DFT results

We ran r2SCAN on Ca₂Cu₃Ga₅ (Ibam, #72) and found that its absorption cross section per unit volume of a small sphere in water from 400 to 700 nm is 24 μm²/μm³ and its absorption cross section per unit volume of a small sphere in water from 700 to 1350 nm is 4.4 μm²/μm³.
We ran r2SCAN on Zr3FeAl3Sn2 (P-62m) and found that its maximum spin moment within an atomic sphere is 1.34 μ_B.
We ran r2SCAN on HfNi₁₅Sb₄ (P4/mmm, #123) and found that its electronic DOS at the Fermi energy is 0.76 per eV per atom.
When Mg₂Hf₂Ir₃ (R3̄m, #166) is calculated with r2SCAN, the absorption cross section per unit volume of a small sphere in water from 400 to 700 nm is 19 μm²/μm³ and the absorption cross section per unit volume of a small sphere in water from 700 to 1350 nm is 6.1 μm²/μm³.
We ran r²SCAN+U on FrCoVF₆ (C2/m, #12) and found that its formation energy is -2.94 eV/atom.
We ran r2SCAN on RuMo₂Se₄ (P1̄, #2) and found that its bandgap pressure coefficient α_P is -34.9 meV/GPa, its calculated dE_g/d ln V is 1.65 eV, its calculated dE_g^dir/d ln V is 1.65 eV and its bulk modulus B is 47.3 GPa.
We ran HSE06 on CsKRe2O8 (R-3m) and found that its calculated direct band gap is 6.05 eV, its calculated energy gap including spin-orbit interaction is 5.93 eV and its calculated lowest direct energy gap with spin–orbit effects is 6.02 eV.
When Pt2Cu3Zn4 (C2/m) is calculated with r2SCAN, the volume is 13.2 Å³ per atom.